single Ta adatom on the Ni(100) surface by RPBE → adatom–Ni bond length (shortest) at the most stable site 2.33 Å, adsorption height at the most stable site, measured from the clean surface's topmost atom 1.53 Å, QTAIM (Bader) charge at the minimum-energy site 0.83 e, adatom local spin magnetic moment, magnitude, by Hirshfeld analysis at the energetically most favourable site 0.26 μ_B